First-principles data

Q: What does PET-OMat-S (machine-learned potential) give for Hf1 Zn1 (#221)?
A: The mean atomic volume is 18.0 Å³ per atom.